{"formula": "CoRhGa2", "sg": "P4/mmm, #123", "xc": "r2SCAN meta-GGA", "orbital-resolved DOS at EF for Co 3d (eV⁻¹ per Co atom)": 0.47, "orbital-resolved DOS at EF for Rh 4d (eV⁻¹ per Rh atom)": 0.52, "orbital-resolved DOS at EF for Ga 4s (eV⁻¹ per Ga atom)": 0.015, "orbital-resolved DOS at EF for Ga 4p (eV⁻¹ per Ga atom)": 0.14}
{"formula": "Zr2Fe3Co", "sg": "P63/mmc", "xc": "r2SCAN meta-GGA", "ε2^inter(3 eV)": 17, "ε2^inter(5 eV)": 9.5}
{"formula": "MnPt9Al2", "sg": "P4/mmm, #123", "xc": "r2SCAN meta-GGA", "(ρλ)_max (worst transport axis) [×10⁻¹⁶ Ω m²]": 13.4, "current spin polarisation P [%]": 11}
{"formula": "Y2Rh5InGe2", "sg": "P4/mbm, #127", "xc": "r2SCAN meta-GGA", "density of states at the Fermi level [per eV per atom]": 0.24}
{"formula": "BaTi2As2", "sg": "I4/mmm, #139", "xc": "r2SCAN meta-GGA", "number of electrons in occupied 5p states per Ba atom": 6.0, "occupied Ba 5p band center relative to the Fermi level [eV]": -14.07, "number of electrons in occupied 3d states per Ti atom": 3.0, "occupied Ti 3d band center relative to the Fermi level [eV]": -1.55, "number of electrons in occupied 4s states per As atom": 1.7, "occupied As 4s band center relative to the Fermi level [eV]": -11.11}
{"formula": "K2HgSnSe4", "sg": "I-42m, #121", "xc": "r²SCAN+rVV10 shifted to the HSE06 gap", "ordinary index no at 589 nm (E ⊥ c)": 2.64, "RI at 589 nm (along c)": 2.99}
{"formula": "CsRbSe5", "sg": "Cm, #8", "xc": "r²SCAN with spin–orbit coupling", "Eg (r2SCAN+SOC) [eV]": 1.13}
{"formula": "HfZrGa", "sg": "Fmmm, #69", "xc": "r2SCAN meta-GGA", "modulus of rigidity [GPa]": 65.8, "modulus of elasticity [GPa]": 167, "Poisson's ratio": 0.27, "crystallographic density Dx [g/cm³]": 9.43, "K [GPa]": 118, "universal elastic anisotropy index": 0.44}